First-principles data

Q: What does HISS give for the GaCo8(001) surface (I4/mmm, no. 139) (5.2 Å thick film)?
A: The density of states within about 0.2 eV of the Fermi energy is 0.154 states/eV per atom, the spin polarisation in the vicinity of the Fermi level is 17.01 % and the largest on-site spin moment is 2.147 μB.

Task: estimate the PBEsol+SOC result for the Pt2CoFe(100) surface (I4/mmm, no. 139) (3.8 Å thick film).
Answer: net spin moment 1.47 μ_B/atom

Q: What does SevenNet-l3i5 (machine-learned potential) give for a lead dopant on a bismuth site (Pb_{Bi}) in BiZrHf (Pnma, no. 62) (1 of 8 replaced)?
A: The energy of substitution is 0.26 eV.

Task: estimate the r²SCAN+SOC result for a neutral lanthanum interstitial (La_{i}) in Ir2Hf2La (I4/mmm, no. 139) (supercell size: 25 atoms).
Answer: density of states within about 0.4 eV of the Fermi energy 0.663 states/eV per atom

Q: What does PBEsol give for a neutral vacant magnesium site (Va_{Mg}) in AgMgBa (I4/mmm, no. 139) (30-atom cell, chemical potentials of the pure elements)?
A: The energy of formation is 1.00 eV.

Q: What does MVS give for a hafnium dopant on an yttrium site (Hf_{Y}) in AlYGe (I4/mmm, no. 139) (1 of 10 replaced)?
A: The density of states within about 0.4 eV of the Fermi energy is 0.317 states/eV per atom.

Task: estimate the PET-OMAD-S (machine-learned potential) result for the IrAsTe(001) surface (P21/c, no. 14) (12.4 Å thick film).
Answer: surface formation energy 1.01 J m⁻²

Task: estimate the MACE-MPA-0 (machine-learned potential) result for PdY2Ge (Amm2, no. 38) (remark: without LO-TO splitting).
Answer: maximum zone-center phonon frequency (no LO-TO splitting) 173 1/cm

Q: What does HISS give for Hf substituting for Ca in Ba3Ca (C2/m) (1 in 8)?
A: The density of states within about 0.4 eV of the Fermi energy is 1.352 states/eV per atom.

Task: estimate the PBEsol result for Cu2Ag3Co (C2/m, no. 12).
Answer: smallest interatomic separation 2.477 Å

Task: estimate the vdW-DF-C09 result for Nb3SeS (Cmcm, no. 63).
Answer: density of states within about 0.4 eV of the Fermi energy 0.534 states/eV per atom

Task: estimate the PET-OMat-S (machine-learned potential) result for a neutral vacant zirconium site (Va_{Zr}) (site 3 of 3) in Al2Ta3Zr3C4 (P3m1, no. 156) (36-atom cell, chemical potentials of the pure elements).
Answer: energy of formation 5.81 eV

Q: What does rev-vdW-DF2 give for FePtNi5 (R3m)?
A: The density of states within about 0.4 eV of the Fermi energy is 1.345 states/eV per atom, the spin polarisation in the vicinity of the Fermi level is -54.56 % and the largest on-site spin moment is 2.530 μB.

Task: estimate the LDA result for the FeMnYSi2(100) surface (I-4m2, no. 119) (5.8 Å thick film).
Answer: workfunction 3.87 eV

Task: estimate the r2SCAN result for a substitutional rhenium dopant (Re_{Ir}) in iridium (I4/mmm, no. 139) (1 of 36 replaced).
Answer: density of states within about 0.4 eV of the Fermi energy 0.883 states/eV per atom

Task: estimate the PBEsol result for the (100) surface of IrCo (Pnma) (9.1 Å film).
Answer: density of states within about 0.2 eV of the Fermi energy 1.567 states/eV per atom, spin polarisation in the vicinity of the Fermi level -23.23 % and largest on-site spin moment 1.454 μB

Task: estimate the r2SCAN result for the InPt2Pu2(100) surface (P4/mbm, no. 127) (3.8 Å thick film) (remark: not the ground state).
Answer: calculated band gap 0.00 eV

Task: estimate the PBEsol result for neutral interstitial lithium (Li_{i}) in americium oxychloride (P4/nmm, no. 129) (supercell size: 24 atoms).
Answer: total spin magnetic moment of the cell 49 μB and largest on-site spin moment 5.412 μB

Task: estimate the PBEsol result for a neutral Sn vacancy (next to 3 Ge and 1 Sn) in Sn2SiGe3 (P1) (24-atom cell).
Answer: calculated ε(lowest unoccupied) − ε(highest occupied) 0.000 eV

Task: estimate the PBEsol result for L12 GaFe3 (Pm-3m, no. 221).
Answer: net spin moment 1.72 μ_B/atom

Task: estimate the LDA result for a (110) film of MnNi2Al3 (about 8 Å thick).
Answer: workfunction 4.88 eV

Task: estimate the MACE-MPA-0 (machine-learned potential) result for the PtCo4Fe(10-10) surface (P6/mmm, no. 191) (13.8 Å thick film).
Answer: surface formation energy 2.23 J m⁻²

Task: estimate the HSE06 result for the (001) surface of In2SnBr2I2 (C2/m) (15.0 Å film).
Answer: ionization energy 5.05 eV

Q: What does PET-OMat-S (machine-learned potential) give for Cu2NiPd3 (P4/mmm, no. 123)?
A: The lowest zone-centre optic mode frequency (negative when imaginary) is 103.4 1/cm.

Q: What does HSE06 give for the (101) surface of Ta5W4Pd (P4/mmm) (12.7 Å film) (remark: doubtful: it includes the strain energy of another functional's geometry)?
A: The surface formation energy is 3.37 J m⁻².

Task: estimate the AM05 result for the (100) surface of SrLaNiO4 (I4mm) (9.5 Å film) (remark: doubtful).
Answer: workfunction 3.50 eV

Task: estimate the r2SCAN result for a neutral vacant oxygen site (Va_{O}) (site 2 of 3) in tavorite-type HFeSO5 (supercell size: 32 atoms) (remark: not the ground state).
Answer: total spin magnetic moment of the cell 20 μB and largest on-site spin moment 4.110 μB

Task: estimate the PBEsol result for a film with its surfaces parallel to the (010) planes of Zn2AuCa (film thickness ~10 Å, plane indexed on the ordered lattice, Mg replacing the outermost Ca atoms).
Answer: average nearest-neighbor distance 2.641 Å, thickness excluding van der Waals radii 7.537 Å and nearest-neighbour distance from a substitution site to the rest of the slab 2.750 Å

Task: estimate the HSE06 result for AlCo2Ru (Fm-3m, no. 225).
Answer: calculated band gap 0.00 eV

Task: estimate the HSE06 result for a neutral vacant copper site (Va_{Cu}) (site 3 of 5) in Cu15Ni (P-6m2, no. 187) (supercell size: 48 atoms).
Answer: density of states within about 0.4 eV of the Fermi energy 0.251 states/eV per atom

Task: estimate the SevenNet-l3i5 (machine-learned potential) result for Nb substituting for Zr (site 3 of 3) in HfZr5N5 (P-1) (1 in 15).
Answer: energy of substitution 1.22 eV

Q: What does r2SCAN give for a neutral vacant strontium site (Va_{Sr}) in ZnSrSi (P63/mmc, no. 194) (supercell size: 24 atoms)?
A: The density of states within about 0.4 eV of the Fermi energy is 0.387 states/eV per atom.